At the HSE06 hybrid DFT level, SnSbF7 in P-1 shows a calculated band gap of 4.63 eV.
According to r²SCAN+U+rVV10, Cu2Si2O5 in I422 has a calculated band gap of 2.88 eV.
According to r2SCAN meta-GGA, Nd2Ni8B2H in Cmm2 (remark: 4f levels left out) has a calculated band gap of 0.00 eV.
According to r²SCAN+rVV10, K2VSbSe2S3 in Ama2 has a calculated band gap of 1.49 eV.
At the HSE06 hybrid DFT level, TaO(AsO4) in P21/c shows a calculated band gap of 5.31 eV.
At the r2SCAN meta-GGA level, Ru3IrTe8 (ruthenium iridium telluride) in Pnma shows a calculated band gap of 0.00 eV.
At the HSE06 hybrid DFT level, YCu2InO4 (yttrium copper indium oxide) in P-3m1 shows a calculated band gap of 1.91 eV.
According to HSE06 hybrid DFT, Sc7AlO12 (scandium aluminum oxide) in R-3 has a calculated band gap of 6.33 eV.